First-principles data

[PBE+D3(BJ)] Janus SSeSn in P3m1, trigonal, ultrathin sheet, 2L (remark: doubtful): electron affinity χ = 5.05 eV
[DFT (LDA)] (010)-oriented monoclinic LiSbSe2 surface in Cm, monoclinic, 8.4 Å thick film: electron affinity χ = 4.84 eV
[rev-vdW-DF2] hexagonal plumbous bromide in P6_3mc, hexagonal, ultrathin sheet, 2L: electron affinity χ = 4.47 eV
[PBE+D3] rhombohedral BiSbSeTe2 in R3m, rhombohedral, ultrathin sheet, 2L (remark: doubtful): electron affinity χ = 3.57 eV
[DFT (LDA)] monoclinic SSb4SeTe4 in Pm, monoclinic, ultrathin sheet, 1-layer (remark: doubtful): electron affinity χ = 4.53 eV
[DFT-PBE] Al2CO in P-6m2, (11-20) surface, 6.9 Å film: electron affinity χ = 2.84 eV
[HSE06+D3(BJ)] (11-20)-oriented trigonal HgSeTeZn surface in P3m1, trigonal, 6.5 Å thick film: electron affinity χ = 3.90 eV
[DFT (r2SCAN)] Na3As-type Rb3As in P63/mmc, (0001) surface, 21.8 Å film: electron affinity χ = 1.67 eV
[DFT-PBEsol] In5As4Sb in I-4m2, (100) surface, 6.6 Å film: electron affinity χ = 4.55 eV
[DFT-PBEsol] (010)-oriented orthorhombic plumbous chloride surface, 6.7 Å thick film: electron affinity χ = 4.54 eV
[PBE+D3] (10-10)-oriented wurtzite carborundum surface, H-capped slab of thickness 13.4 Å: electron affinity χ = 2.20 eV
[DFT (r2SCAN)] Pb2MgSeTe2 in I4mm, (110) surface, 12.6 Å film: electron affinity χ = 3.69 eV
[DFT (LDA)] diamond-cubic Ge in Fd-3m, (111) surface, 13.1 Å film, hydrogen-capped: electron affinity χ = 3.41 eV
[DFT-PBEsol] (11-20)-oriented rhombohedral Ca4S5Sr surface in R-3m, rhombohedral, 4.0 Å thick film: electron affinity χ = 2.00 eV
[DFT (r2SCAN)] (11-20)-oriented ilmenite-type potassium metaantimonate surface, 5.5 Å thick film: electron affinity χ = 3.47 eV
[HSE06@PBE] ottemannite Sn2S3 in Pnma, (010) surface, 3.8 Å film: electron affinity χ = 3.34 eV; vs measured: Sn2S3 (Pnma): electron affinity 3.56 eV (single crystal, 300 K, XPS and IPES)